Computed values

formula  case  theory  remark  surface formation energy [J/m2]
β-TaNO  (001) surface plane, 7.7 Å slab  TPSS  doubtful: it includes the strain energy of another functional's geometry  1.72